Simulation summary

Compound, Space group, Case, Theory, Remark, Result
SnP₃, Pmm2, same cell size and shape as SnAs₃, HSEsol, doubtful, Fermi velocity averaged over the Fermi surface 8.230 10⁵ m/s
CaZnGe₂, R3̄m, -, DFT-HSE06, -, ΔHf -0.15 eV/atom
Ba₂AuIn₃, Cm, pressure: 4 GPa, DFT-PBEsol, -, lowest optical phonon frequency at Γ (imaginary shown as negative) 53.38 1/cm
hexagonal MoP, -, [112̄0]–[11̄00] shear strain: +2.25%, DFT-r2SCAN, -, density of electronic states g(E) within roughly 0.2 eV on either side of the Fermi level 0.378 states/eV per atom; Fermi velocity averaged over the Fermi surface 6.316 10⁵ m/s; unscreened plasma energy averaged over polarisation directions 5.484 eV; ⟨ρλ⟩ (orientational average) 11.45 10⁻¹⁶ Ω m²; strain energy per atom 2.729 meV/atom; shear stress 2.678 GPa
Nb₁₀CoIr, C2/m, -, rMS-RPBEl, -, density of electronic states g(E) within roughly 0.4 eV on either side of the Fermi level 0.883 states/eV per atom
CsKS2, Imm2, on the lattice of CsRbS2, DFT-HSE06, -, calculated VBM–CBM gap 2.81 eV
Na₃MoO₃F₃, R3, -, DFT (LDA), -, ΔHf -2.67 eV/atom
Li₂TaNbO₆, Amm2, +0.5% biaxial strain parallel to (001), DFT-HSE06, -, calculated minimum direct band gap 5.089 eV
Si₅C₃, Amm2, pressure: 16 GPa, GFN1-xTB (tight binding), -, density of electronic states g(E) within roughly 0.2 eV on either side of the Fermi level 0.218 states/eV per atom
chalcopyrite ZnSnN₂, I4̄2d, -1% biaxial strain parallel to (001), M06-SX, -, calculated minimum direct band gap 1.605 eV; strain energy per atom 1.882 meV/atom; half-trace of the in-plane stress tensor (compression negative) -1.735 GPa
HfZr₃C₂As₂, P3m1, -, DFT-PBEsol, "doubtful: the average over energy may be far from the value at the Fermi level itself, and can even change the other way", density of electronic states g(E) within roughly 0.2 eV on either side of the Fermi level 0.621 states/eV per atom
Cd₄ZnSeTe₄, I4̄m2, -, Stillinger-Weber (force field), -, lowest optical phonon frequency at Γ (imaginary shown as negative) 40.40 1/cm